DFT results

We ran RPBE on r²SCAN geometries on Zn migration by the vacancy mechanism in Os (P63/mmc) (on Os's site, paired with a vacancy of Os) (remark: the same calculation in r2SCAN missed its lab check on differences between solutes) and found that its activation energy of diffusion with equilibrium vacancies is 5.52 eV and its activation energy of diffusion at a fixed vacancy concentration is 2.45 eV.

We ran PBEsol on O diffusion along the Σ7 (321)[-111] symmetric tilt grain boundary in fcc Ir (remark: the same calculation in r2SCAN missed its lab check) and found that its energy of the substitutional O above the most stable state of O there is 0.00 eV and its energy of the interstitial O above the most stable state of O there is 0.27 eV.

When a C atom (bonded to 3 H and Si; one of 2 alike) of intact adsorbed SiMe2(NMe2)2 on adsorbate-free Ta(110) (0.81 nm⁻² coverage) is calculated with RPBE ΔSCF on r²SCAN+rVV10 geometries (remark: not checked against measurements; at best metastable, as a reacted form is lower), the core-level C 1s binding-energy shift (relative to C bonded to 3 H and Si in gaseous SiMe2(NMe2)2, after adding the adsorbate-free surface's work function) is -0.22 eV.

We ran r²SCAN+rVV10//rev-vdW-DF2 on RhCl(PF₃)₂* + B* → Rh(PF₃)₂* + BCl* over Rh(211) at an B precoverage of 11.2 per nm² (supercell area of 1.78 nm²) (remark: the same calculation in rev-vdW-DF2 missed its lab check on clean surfaces' barriers; the surface itself rearranges; a bond is so stretched that an adsorbate may be little more than its pieces; it may split as it lands; the slab's lower magnetic state isn't used) and found that its activation barrier from the separately adsorbed reactants is 1.16 eV.

We ran transition-state theory on RPBE//r²SCAN+rVV10 on the reaction O-Sc(C5H5)2* + H2O → O-Sc(C5H5)(OH)* + CpH (co-reactant's ligand exchange; following O-H* + ScCp3 → O-Sc(C5H5)2* + CpH; the grafted Sc is bonded to one O and one OH of the surface) on α-cristobalite SiO₂(101) surface with 4.9 single silanol groups/nm² (cell area 1.63 nm²) (remark: r2SCAN+rVV10 missed its lab check on barriers) and found that its log10 of the rate of crossing the barrier in s⁻¹ (from the gas at 1 Torr, per free site, 300 °C) is 2.1, its log10 of the rate of crossing the barrier in s⁻¹ (from the gas at 1 Torr, per free site, 400 °C) is 2.1, its log10 of the rate constant of crossing the barrier in s⁻¹ (from the adsorbed state, 100 °C) is 1.1, its log10 of the rate constant of crossing the barrier in s⁻¹ (from the adsorbed state, 200 °C) is 3.3, its log10 of the rate constant of crossing the barrier in s⁻¹ (from the adsorbed state, 300 °C) is 4.8 and its log10 of the rate constant of crossing the barrier in s⁻¹ (from the adsorbed state, 400 °C) is 5.8.

When the Mg-Mg pair (Mg_Al–Mg_Al) in alpha-aluminum oxide (No. 167) (charge state 0, S = 1, approximately C_i symmetry) is calculated with DD-PBE0 on HSE06 geometries, the net spin on all the Al atoms is -0.03 electrons, the net spin on all the Mg atoms is 0.01 electrons and the net spin on all the O atoms is 2.02 electrons.

When an N atom (in C8H21N3Ta; bonded to C and Ta) of the adsorbed product of the step N-Ta(NtBu)(NEt2)2* + NH3 → N-Ta(NtBu)(NH2)(NEt2)* + HNEt2 (earlier: Ta(NtBu)(NEt2)3 binds at N-H and loses NEt2 as HNEt2) on β-Si₃N₄ (0001) facet functionalized with NH₂ at 6.0/nm² and NH at 6.0/nm² (0.67 nm⁻² coverage) is calculated with PBEsol ΔSCF on r²SCAN+rVV10 geometries (remark: its lab check passed, but had no case like this; the product may have lower forms), the core-level N 1s binding energy (from the vacuum level of the adsorbate-free surface, calibrated to one measured line) is 401.08 eV and the core-level N 1s binding-energy shift (relative to the substrate's own line) is 0.53 eV.

We ran RPBE on diffusion of the interstitial N along the (112)[1-10] symmetric tilt grain boundary in C11b MoSi2 (remark: not checked against measurements) and found that its migration barrier (along [1-10]) is 0.54 eV, its migration barrier (along [11-1]) is 0.99 eV, its migration barrier in the easiest direction minus the bulk's is -0.33 eV and its migration barrier in the easiest direction minus the bulk's, plus the segregation energy is -1.53 eV.

When the gas–solid reaction HfI₄(g) + SiCl₄(g) + 4 H₂(g) -> HfSi(s) + 4 HCl(g) + 4 HI(g) is calculated with rev-vdW-DF2 (remark: this method missed its lab check, putting depositions too far uphill), the electronic reaction energy is 6.29 eV, the reaction free energy with each gas at 1 bar (200 °C) is 4.72 eV, the reaction free energy with each gas at 1 bar (300 °C) is 4.42 eV and the reaction free energy with each gas at 1 bar (400 °C) is 4.12 eV.

We ran LAK + Landauer transport on Ag solute at the bcc Mo Σ7 (321)[1̄11] STGB (substitutional solute on the Mo site, 5.38 atoms nm⁻²) (remark: the same calculation in r2SCAN missed its lab check on pure metals' clean boundaries; the solute changed the boundary's structure; may not be converged) and found that its specific resistance added to the clean boundary's is 0.273 fΩ m², its specific resistance is 1.08 fΩ m², its mean electron reflection probability is 55.2 % and its Landauer conductance per area is 0.5134 ×10¹⁵ S/m².

We ran rev-vdW-DF2//r²SCAN+rVV10 on the etch step (*Si)2SiF2 + Br2(g) → (*Si)SiBrF2 + *SiBr (Br2 breaking the Si-Si back bond; once the site has reacted with 1 F2) on Si(100)-(2×1):F with one F per dimer atom (cell area 1.18 nm²) (remark: not checked against measurements) and found that its adsorption energy before reaction (negative if bound) is -0.24 eV, its reaction energy (from the separated reactants to the product) is -1.27 eV and its reaction energy (from the separated reactants to the product, at the best site found) is -1.37 eV.

We ran DD-PBE0 on HSE06 geometries on the Si-Si pair (Si_Hf–Si_Hf) in m-hafnia (charge -1, spin 1/2, about C1 symmetry, nucleus: Si with 4 O at 1.66 to 1.72 Å, part of the defect, 3.97 Å from the atom with the most spin) (remark: this charge is never the stable one) and found that its net spin on the atom (in its Voronoi cell) is 0.002 electrons.